First-principles data

* In-Ga-Zn oxide (amorphous, 10:1:1 metal atomic ratio), In atom (bonded to 6 O; 2.69 Å from the defect) at an O vacancy (charge +2; the missing O was bonded to 4 In; nearest metals In at 2.2 Å, In at 2.4 Å, In at 2.7 Å, In at 2.8 Å and In at 3.5 Å): DFT-r2SCAN (remark: not checked against measurements; a learned potential made the glass; without the cell's charged background, about 0.2 eV higher per unit of positive charge; with the core hole its sign may differ) initial-state In 1s binding-energy shift (relative to its element's mean in the defect-free film) -0.11 eV, initial-state In 1s binding-energy shift (relative to the same atom without the defect) 0.33 eV
* a-InZnO (In:Zn = 1:2), In atom (with a share of the trapped electrons; neighbours O at 2.19, 2.20, 2.21, 2.26 and 2.28 Å; nearest metal Zn at 2.82 Å; 6.67 Å from the defect) at interstitial H (charge -1; as a hydroxyl; nearest metals Zn at 2.7 Å, In at 2.7 Å, Zn at 2.8 Å, Zn at 3.1 Å and Zn at 3.1 Å): DFT-r2SCAN (remark: not checked against measurements; a learned potential made the glass; it may ionize in a larger cell; metals trap two of the electrons, and in HSE06 such forms are almost never as stable as charge +1; includes a lasting rearrangement of the glass; without the cell's charged background, about 0.2 eV higher per unit of positive charge; with the core hole its sign may differ) initial-state In 1s binding-energy shift (relative to its element's mean in the defect-free film) 0.10 eV, initial-state In 1s binding-energy shift (relative to the same atom without the defect) 0.06 eV
* a-InGaO (In:Ga = 1:1), In atom (bonded to 5 O; to 6 O without the defect; 2.53 Å from the defect) at an O vacancy (charge +2; the missing O was bonded to 3 In and 1 Ga; nearest metals In at 2.4 Å, In at 2.5 Å, Ga at 2.7 Å, In at 2.7 Å and Ga at 3.2 Å): DFT-r2SCAN (remark: not checked against measurements; a learned potential made the glass; the structure isn't a minimum in HSE06; without the cell's charged background, about 0.2 eV higher per unit of positive charge; with the core hole its sign may differ) initial-state In 1s binding-energy shift (relative to its element's mean in the defect-free film) -0.33 eV, initial-state In 1s binding-energy shift (relative to the same atom without the defect) 0.18 eV
* a-InZnO (In:Zn = 1:3), In atom (bonded to 5 O and 1 H; to 5 O without the defect; 2.22 Å from the defect) at interstitial H (charge -1; as H on metal; nearest metals Zn at 1.6 Å, Zn at 1.9 Å, In at 2.2 Å, Zn at 3.0 Å and Zn at 3.1 Å): DFT-r2SCAN (remark: not checked against measurements; a learned potential made the glass; usually not the lowest form at this charge; without the cell's charged background, about 0.2 eV higher per unit of positive charge; with the core hole its sign may differ) initial-state In 1s binding-energy shift (relative to its element's mean in the defect-free film) -0.20 eV, initial-state In 1s binding-energy shift (relative to the same atom without the defect) -0.35 eV
* In-Ga-Zn oxide (amorphous, 2:2:1 metal atomic ratio), In atom (bonded to 5 O; 2.98 Å from the defect) at interstitial H (charge +1; as a hydroxyl; nearest metals In at 2.7 Å, Zn at 2.9 Å, In at 3.0 Å, Zn at 3.0 Å and In at 3.0 Å): DFT-r2SCAN (remark: not checked against measurements; a learned potential made the glass; includes a lasting rearrangement of the glass; without the cell's charged background, about 0.2 eV higher per unit of positive charge; with the core hole its sign may differ) initial-state In 1s binding-energy shift (relative to its element's mean in the defect-free film) -0.06 eV, initial-state In 1s binding-energy shift (relative to the same atom without the defect) -0.01 eV
* amorphous In-Ga oxide (In:Ga = 3:1), In atom (bonded to 6 O; 3.12 Å from the defect) at interstitial H (charge +1; as a hydroxyl; nearest metals Ga at 2.4 Å, In at 2.6 Å, In at 2.7 Å, In at 2.8 Å and In at 3.1 Å): DFT-r2SCAN (remark: not checked against measurements; a learned potential made the glass; without the cell's charged background, about 0.2 eV higher per unit of positive charge; with the core hole its sign may differ) initial-state In 1s binding-energy shift (relative to its element's mean in the defect-free film) -0.66 eV, initial-state In 1s binding-energy shift (relative to the same atom without the defect) 0.13 eV
* In-Ga-Zn oxide (amorphous, 1:4:1 metal atomic ratio), In atom (bonded to 5 O; 3.74 Å from the defect) at interstitial H (charge -1; as H on metal; nearest metals Ga at 1.6 Å, Zn at 2.4 Å, Ga at 2.8 Å, Zn at 2.9 Å and Ga at 3.0 Å): DFT-r2SCAN (remark: not checked against measurements; a learned potential made the glass; usually not the lowest form at this charge; without the cell's charged background, about 0.2 eV higher per unit of positive charge; with the core hole its sign may differ) initial-state In 1s binding-energy shift (relative to its element's mean in the defect-free film) 0.18 eV, initial-state In 1s binding-energy shift (relative to the same atom without the defect) -0.05 eV
* a-InZnO (In:Zn = 2:1), In atom (bonded to 6 O; 2.49 Å from the defect) at an O vacancy holding one H (charge -1; as H on metal; the missing O was bonded to 3 In and 1 Zn; nearest metals In at 1.9 Å, In at 2.1 Å, In at 2.6 Å, Zn at 2.7 Å and In at 2.9 Å): DFT-r2SCAN (remark: not checked against measurements; a learned potential made the glass; it may ionize in a larger cell; metals trap two of the electrons, and in HSE06 such forms are almost never as stable as charge +1; without the cell's charged background, about 0.2 eV higher per unit of positive charge; with the core hole its sign may differ) initial-state In 1s binding-energy shift (relative to its element's mean in the defect-free film) 0.26 eV, initial-state In 1s binding-energy shift (relative to the same atom without the defect) 0.26 eV
* amorphous InGaZnO4, In atom (bonded to 6 O; 3.56 Å from the defect) at an O vacancy with one H 2.3 Å away (charge +1; as H on metal; the missing O was bonded to 1 In, 1 Ga and 2 Zn; the metals nearest to the vacant site are Ga at 2.0 Å, Zn at 2.2 Å, Zn at 2.4 Å, In at 3.0 Å and Ga at 3.1 Å): DFT-r2SCAN (remark: not checked against measurements; a learned potential made the glass; without the cell's charged background, about 0.2 eV higher per unit of positive charge; with the core hole its sign may differ) initial-state In 1s binding-energy shift (relative to its element's mean in the defect-free film) -0.15 eV, initial-state In 1s binding-energy shift (relative to the same atom without the defect) -0.09 eV
* amorphous In-Ga-Zn oxide (In:Ga:Zn = 3:2:1), In atom (bonded to 5 O; 3.13 Å from the defect) at interstitial H (charge +1; as a hydroxyl; nearest metals In at 2.5 Å, In at 2.5 Å, In at 2.6 Å, In at 3.1 Å and Ga at 3.3 Å): DFT-r2SCAN (remark: not checked against measurements; a learned potential made the glass; without the cell's charged background, about 0.2 eV higher per unit of positive charge; with the core hole its sign may differ) initial-state In 1s binding-energy shift (relative to its element's mean in the defect-free film) -0.02 eV, initial-state In 1s binding-energy shift (relative to the same atom without the defect) 0.11 eV
* In-Ga-Zn oxide (amorphous, 3:1:1 metal atomic ratio), In atom (bonded to 5 O and 1 H; to 5 O without the defect; 1.93 Å from the defect) at interstitial H (charge -1; as H on metal; nearest metals In at 1.9 Å, In at 1.9 Å, Ga at 3.2 Å, Ga at 3.3 Å and Ga at 3.3 Å): DFT-r2SCAN (remark: not checked against measurements; a learned potential made the glass; usually not the lowest form at this charge; without the cell's charged background, about 0.2 eV higher per unit of positive charge; with the core hole its sign may differ) initial-state In 1s binding-energy shift (relative to its element's mean in the defect-free film) 0.20 eV, initial-state In 1s binding-energy shift (relative to the same atom without the defect) -0.18 eV
* amorphous In-Ga-Zn oxide (In:Ga:Zn = 3:1:2), In atom (bonded to 6 O; 3.83 Å from the defect) at an O vacancy holding one H (charge -1; as H on metal; the missing O was bonded to 1 In and 2 Zn; nearest metals Zn at 1.8 Å, In at 1.9 Å, Zn at 1.9 Å, In at 3.1 Å and Ga at 3.5 Å): DFT-r2SCAN (remark: not checked against measurements; a learned potential made the glass; it may ionize in a larger cell; metals trap two of the electrons, and in HSE06 such forms are almost never as stable as charge +1; without the cell's charged background, about 0.2 eV higher per unit of positive charge; with the core hole its sign may differ) initial-state In 1s binding-energy shift (relative to its element's mean in the defect-free film) -0.21 eV, initial-state In 1s binding-energy shift (relative to the same atom without the defect) 0.03 eV